Formula	Space group	Case	Method	Result
monoclinic InGa₂N₃	Cm, no. 8	-	HSE06@PBE	computed band gap 1.57 eV
MnPtSeS₃	-	2D slab	HSEsol	net moment 0.50 μB per atom